a-InGaZnO₄ (low density, 5.24 g/cc), O atom (bonded to 2 Ga and 1 Zn; 2.99 Å from the defect) at an O vacancy (charge +2; the missing O was bonded to 2 In and 2 Zn; nearest metals In at 2.0 Å, Zn at 2.2 Å, Zn at 2.3 Å, Ga at 3.4 Å and Ga at 3.8 Å) by r2SCAN (remark: such values missed their lab check; a learned potential made the glass; includes a lasting rearrangement of the glass) => quadrupole coupling C_Q of ¹⁷O 3.99 MHz, field-gradient asymmetry η 0.54